trigonal CHfMo (P3m1) by DFT-PBE → mean density of states in a window of roughly ±0.4 eV centred on EF 0.609 states/eV per atom
TaNbB2 (Amm2), Cl substituting for B (site 1 of 2), 7.14% Cl by DFT-PBEsol → mean density of states in a window of roughly ±0.4 eV centred on EF 0.337 states/eV per atom
Fe4CoPtNi2 (P4/mmm) by DFT (LDA) → mean density of states in a window of roughly ±0.4 eV centred on EF 1.115 states/eV per atom, near-EF spin polarization -6.05 %, maximum site-projected spin moment 2.394 μB
hexagonal MnNbSi (P-62m) by revTPSS → mean density of states in a window of roughly ±0.4 eV centred on EF 0.687 states/eV per atom, near-EF spin polarization 22.55 %, maximum site-projected spin moment 0.800 μB
orthorhombic Au4CuInNi6 (Pmm2) by DFT-PBEsol → mean density of states in a window of roughly ±0.4 eV centred on EF 0.876 states/eV per atom
tetragonal Al4Co2IrNi (P4/mmm) by DFT (LDA) → mean density of states in a window of roughly ±0.4 eV centred on EF 0.464 states/eV per atom, maximum site-projected spin moment 0.003 μB
Cu3Au-type Cu3Pt, Ga-on-Cu substitution, 1 in 24 by DFT-r2SCAN → mean density of states in a window of roughly ±0.4 eV centred on EF 0.301 states/eV per atom
HfZrN2 (P4/mmm), neutral N vacancy (next to 4 Hf and 2 Zr), under +1% of biaxial strain in the (001) plane, 32-atom cell by r²SCAN+rVV10 → mean density of states in a window of roughly ±0.4 eV centred on EF 0.316 states/eV per atom
Pt4SSe7 (Pm), As substituting for Se (site 5 of 5), 14.3% As by DFT-r2SCAN → mean density of states in a window of roughly ±0.4 eV centred on EF 0.202 states/eV per atom
trigonal Al3Pt2 (P-3m1), neutral Pt self-interstitial, 30-atom cell by DFT-r2SCAN (remark: doubtful) → mean density of states in a window of roughly ±0.4 eV centred on EF 0.183 states/eV per atom
trigonal Ge6PbSi5 (P3m1), As-on-Ge substitution (site 2 of 6), 1 in 18 by LAK (remark: doubtful) → mean density of states in a window of roughly ±0.4 eV centred on EF 0.190 states/eV per atom
tetragonal CsO6Os2 (I41/amd), neutral O-site vacancy, 36-atom cell by PW91 → mean density of states in a window of roughly ±0.4 eV centred on EF 0.554 states/eV per atom
ZrNb3C4 (R-3m), Ti substituting for Zr, 1 in 4 by DFT-r2SCAN → mean density of states in a window of roughly ±0.4 eV centred on EF 0.325 states/eV per atom
ScBAs2 (Cm) by DFT (LDA) → mean density of states in a window of roughly ±0.4 eV centred on EF 0.259 states/eV per atom
monoclinic Hf2Se4Te2Zr (C2/m) by rev-vdW-DF2 → mean density of states in a window of roughly ±0.4 eV centred on EF 0.171 states/eV per atom
hexagonal NbS2 (P63/mmc), neutral S self-interstitial, 24-atom cell by optB88-vdW (remark: doubtful) → mean density of states in a window of roughly ±0.4 eV centred on EF 0.443 states/eV per atom
LaIn (I4/mmm) by DFT-PBEsol → mean density of states in a window of roughly ±0.4 eV centred on EF 0.950 states/eV per atom
trigonal Au5CuSn6 (P-3m1) by DFT-r2SCAN → mean density of states in a window of roughly ±0.4 eV centred on EF 0.312 states/eV per atom
ReNi2In (Fm-3m) by DFT-PBEsol → mean density of states in a window of roughly ±0.4 eV centred on EF 1.173 states/eV per atom, near-EF spin polarization 5.64 %, maximum site-projected spin moment 0.889 μB
hexagonal Nb3Si6Ti7 (P-62m) by DFT-PBEsol → mean density of states in a window of roughly ±0.4 eV centred on EF 0.846 states/eV per atom
La5Sn3 (P63/mcm) by DFT-PBEsol → mean density of states in a window of roughly ±0.4 eV centred on EF 1.157 states/eV per atom
CrB4 (Pnnm) by DFT (LDA) → mean density of states in a window of roughly ±0.4 eV centred on EF 0.124 states/eV per atom
MoSi3C4 (Cm), neutral Si-on-C antisite (site 8 of 8), 32-atom cell by DFT-PBE → mean density of states in a window of roughly ±0.4 eV centred on EF 0.229 states/eV per atom
TaNb3S4Se4 (P3m1) by optB86b-vdW (remark: doubtful) → mean density of states in a window of roughly ±0.4 eV centred on EF 0.692 states/eV per atom